Computed values

Compound, Case, Functional, Local p-channel spin population (PAW-sphere projection) [electrons]
α-quartz silicon(IV) oxide, "fluorine in an interstitial position, charge 0, spin 1/2, about C1 symmetry, nucleus: O with 2 Si at 1.61 to 1.62 Å, 2.21 Å from the atom with the most spin", HSE06, 0.118